Compound, Space group, System, Theory, Remark, Directional harmonic mean hole mass ⟨1/m_h*⟩⁻¹ [m_0]
C3H6N8, "P-1, No. 2", "(001) biaxial strain, ε_∥ = +2%, ε_⊥ = 0", r²SCAN+D4, doubtful, 3.195
R-Nb2O5, -, (100)-plane biaxial strain: +0.75%, r2SCAN, -, 1.955